PBEsol run on Ti2RuSi2 (P4/mbm) finished: density of states N(E) averaged over approximately EF ± 0.2 eV = 0.650 states/eV per atom
SCAN run on PdInSn (P4mm), at 4 GPa (remark: doubtful) finished: density of states N(E) averaged over approximately EF ± 0.2 eV = 0.414 states/eV per atom
optB88-vdW run on MoLi2Na2O4 (C2/m, No. 12) finished: density of states N(E) averaged over approximately EF ± 0.2 eV = 0.361 states/eV per atom, DOS spin polarization near EF = 97.93 %, highest spin moment of any atom = 1.551 μ_B
PBEsol run on Cu3CoTi4 (Pmm2, No. 25) finished: density of states N(E) averaged over approximately EF ± 0.2 eV = 1.075 states/eV per atom, DOS spin polarization near EF = 5.88 %, highest spin moment of any atom = 0.153 μ_B
HSE06 run on Ni2YB2 (Fddd, No. 70), [001] axis strained uniaxially by +2% finished: density of states N(E) averaged over approximately EF ± 0.2 eV = 0.377 states/eV per atom, strain energy = 2.022 meV atom⁻¹, axial stress under uniaxial loading (tensile positive) = 2.530 GPa
LAK run on ScMgSi6 (P4/mmm, No. 123), lattice parameters set to MgScGa6 values finished: density of states N(E) averaged over approximately EF ± 0.2 eV = 0.334 states/eV per atom
PBEsol run on SnAlFe6C2 (Fm-3m, No. 225) finished: density of states N(E) averaged over approximately EF ± 0.2 eV = 1.129 states/eV per atom, DOS spin polarization near EF = -36.34 %, arithmetic mean of the Voigt and Reuss shear moduli = 151.5 GPa, Young's modulus (Voigt–Reuss–Hill average) = 380.8 GPa, elastic stiffness c11 = 516.1 GPa, elastic stiffness c12 = 132.8 GPa
optB88-vdW run on W3Mo3Si2 (R32, No. 155), biaxially strained by +2% in the (0001) plane finished: density of states N(E) averaged over approximately EF ± 0.2 eV = 0.472 states/eV per atom
r2SCAN run on CoMn3V2 (R-3m, No. 166) finished: density of states N(E) averaged over approximately EF ± 0.2 eV = 1.077 states/eV per atom
r²SCAN-L run on δ-tungsten mononitride (P-6m2, No. 187), [0001] axis strained uniaxially by +4.5% finished: density of states N(E) averaged over approximately EF ± 0.2 eV = 0.568 states/eV per atom, average Fermi velocity = 6.672 10⁵ m/s, strain energy = 30.66 meV atom⁻¹, axial stress under uniaxial loading (tensile positive) = 22.43 GPa
vdW-DF-C09 run on WTa2B6 (R-3m, No. 166) finished: density of states N(E) averaged over approximately EF ± 0.2 eV = 0.362 states/eV per atom
PBEsol+SOC run on GaAl2Fe3 (P-3m1, No. 164) finished: density of states N(E) averaged over approximately EF ± 0.2 eV = 1.088 states/eV per atom, highest spin moment of any atom = 0.783 μ_B, maximum magnitude of the site-projected orbital moment = 0.047 μ_B
HSE06 run on In4Al2Sr3 (C2/m, No. 12) finished: density of states N(E) averaged over approximately EF ± 0.2 eV = 0.307 states/eV per atom
HSE06 run on AgAu8 (I4/mmm, No. 139), [110] axis strained uniaxially by -1% finished: density of states N(E) averaged over approximately EF ± 0.2 eV = 0.232 states/eV per atom
vdW-DF-cx run on HfVSb (I4/mmm), +1% biaxial strain in the (110) plane finished: density of states N(E) averaged over approximately EF ± 0.2 eV = 0.584 states/eV per atom
PBEsol run on Al3PtRh2Hf3 (P-62m, No. 189) finished: density of states N(E) averaged over approximately EF ± 0.2 eV = 0.486 states/eV per atom
optB86b-vdW run on 1T-Nb2CS2 (P-3m1), at 0.5 GPa finished: density of states N(E) averaged over approximately EF ± 0.2 eV = 0.297 states/eV per atom
AM05 run on HfPd2NiGe2 (P-4m2) finished: density of states N(E) averaged over approximately EF ± 0.2 eV = 0.666 states/eV per atom
mBEEF run on Ga2Hf3 (P4/mbm, No. 127), +3% (001) biaxial strain, out-of-plane dimension fixed finished: density of states N(E) averaged over approximately EF ± 0.2 eV = 1.058 states/eV per atom, strain energy = 32.94 meV atom⁻¹, avg. in-plane stress (+ = tension) = 8.326 GPa
r²SCAN+D4 run on gallium selenide (GaSe) (Fm-3m, No. 225) finished: density of states N(E) averaged over approximately EF ± 0.2 eV = 0.400 states/eV per atom, average Fermi velocity = 9.975 10⁵ m/s
r2SCAN run on UGeS (P4/nmm) finished: density of states N(E) averaged over approximately EF ± 0.2 eV = 1.130 states/eV per atom, DOS spin polarization near EF = 86.79 %, highest spin moment of any atom = 2.199 μ_B [experimental value: ordered moment 1.3 μB (ZrSiS type, for U)]
PBEsol run on Ni2Au (P-3m1) finished: density of states N(E) averaged over approximately EF ± 0.2 eV = 1.504 states/eV per atom, average Fermi velocity = 2.288 10⁵ m/s, DOS spin polarization near EF = -75.10 %, arithmetic mean of the Voigt and Reuss shear moduli = 61.82 GPa, Young's modulus (Voigt–Reuss–Hill average) = 167.8 GPa, elastic stiffness c11 = 295.4 GPa
OFR2 run on W7Nb (P4/mmm, No. 123), pressurized to 4 GPa finished: density of states N(E) averaged over approximately EF ± 0.2 eV = 0.366 states/eV per atom
PBEsol run on Mn7Ir (Fm-3m, No. 225), +1% axial strain along [001] at fixed cross-section (remark: doubtful) finished: density of states N(E) averaged over approximately EF ± 0.2 eV = 1.537 states/eV per atom
r²SCAN+D4 run on AlIn4N4Sb (R3m, No. 160) finished: density of states N(E) averaged over approximately EF ± 0.2 eV = 0.135 states/eV per atom
r2SCAN run on Ag3RbBr6 (Cmmm, No. 65) finished: density of states N(E) averaged over approximately EF ± 0.2 eV = 0.368 states/eV per atom
PBEsol run on Co2B3 (P63/mmc, No. 194), lattice parameters set to Ru2B3 values finished: density of states N(E) averaged over approximately EF ± 0.2 eV = 0.755 states/eV per atom
r2SCAN run on SnSeTe (C2/m, No. 12), biaxially strained by +1% in the (100) plane (remark: doubtful: the average over energy may be far from the value at the Fermi level itself, and can even change the other way) finished: density of states N(E) averaged over approximately EF ± 0.2 eV = 0.383 states/eV per atom
PBEsol run on PdAgZnTl (F-43m) finished: density of states N(E) averaged over approximately EF ± 0.2 eV = 0.354 states/eV per atom, average Fermi velocity = 9.537 10⁵ m/s, arithmetic mean of the Voigt and Reuss shear moduli = 7.48 GPa, Young's modulus (Voigt–Reuss–Hill average) = 21.95 GPa, elastic stiffness c11 = 112.5 GPa, elastic stiffness c12 = 110.1 GPa
AM05 run on NiCo4Si5 (P4/m, No. 83) finished: density of states N(E) averaged over approximately EF ± 0.2 eV = 0.611 states/eV per atom, DOS spin polarization near EF = -0.20 %, highest spin moment of any atom = 0.075 μ_B
PBEsol run on Mn2CoGe (P4/mmm), -1.5% biaxial strain in the (001) plane finished: density of states N(E) averaged over approximately EF ± 0.2 eV = 0.908 states/eV per atom, average Fermi velocity = 2.216 10⁵ m/s, DOS spin polarization near EF = -17.06 %, highest spin moment of any atom = 2.140 μ_B, magnetocrystalline anisotropy energy (positive for an easy axis) = 0.067 meV atom⁻¹, magnetocrystalline anisotropy energy density (positive for an easy axis) = 0.949 MJ/m³
AM05 run on barium hexafluororhodate(IV) (BaRhF6) (R-3m, No. 166) finished: density of states N(E) averaged over approximately EF ± 0.2 eV = 0.885 states/eV per atom